With HSE06 + spin-orbit coupling, we obtain for HgAg2SiSe3S [Cm] a undoped Seebeck coefficient with scattering by density of states (600 K) of -1014 μV/K and a undoped Seebeck coefficient with scattering by density of states (900 K) of -678 μV/K.